Calculations on an As-on-In substitution in CuAl2-type AgIn2 (1 in every 16 substituted) with HSEsol yield an average DOS within approximately ±0.4 eV of the Fermi level of 0.304 states/eV per atom. With DFT (PBEsol), we obtain for the (11-20) surface plane of Fe3Ga2 (space group R-3m) (8.1 Å thick film) a surface energy per unit area of 2.04 J m⁻².